r²SCAN+rVV10 run on BaAg2Bi2 (space group P21/m) finished: ε_2^inter(3 eV) = 15, ε_2^inter(5 eV) = 6.3
r2SCAN run on Sr2CuAl2 (space group Immm) finished: ε_2^inter(3 eV) = 7.5, ε_2^inter(5 eV) = 4.0
r2SCAN run on SrRhSn5 (space group P4/mmm) finished: ε_2^inter(3 eV) = 13, ε_2^inter(5 eV) = 5.4
r2SCAN run on ZrTi2 (space group Cmcm) finished: ε_2^inter(0.5 eV) = 60, ε_2^inter(0.75 eV) = 61, ε_2^inter(1 eV) = 53, ε_2^inter(1.25 eV) = 39, ε_2^inter(1.5 eV) = 31, ε_2^inter(2 eV) = 27
r2SCAN run on ordered SrGa0.5Al3.5 (space group P-4m2) finished: ε_2^inter(3 eV) = 22, ε_2^inter(5 eV) = 3.8
r2SCAN run on Pr2Ni7P4 (space group Pmn21) finished: ε_2^inter(0.5 eV) = 86, ε_2^inter(0.75 eV) = 44, ε_2^inter(1 eV) = 32, ε_2^inter(1.25 eV) = 24, ε_2^inter(1.5 eV) = 21, ε_2^inter(2 eV) = 16
r2SCAN run on Y2IrPdGa4 (space group Amm2) finished: ε_2^inter(0.5 eV) = 50, ε_2^inter(0.75 eV) = 28, ε_2^inter(1 eV) = 19, ε_2^inter(1.25 eV) = 19, ε_2^inter(1.5 eV) = 26, ε_2^inter(2 eV) = 16
r2SCAN run on NiCu4Al5 (space group C2/m) finished: ε_2^inter(0.5 eV) = 49, ε_2^inter(0.75 eV) = 29, ε_2^inter(1 eV) = 18, ε_2^inter(1.25 eV) = 12, ε_2^inter(1.5 eV) = 11, ε_2^inter(2 eV) = 14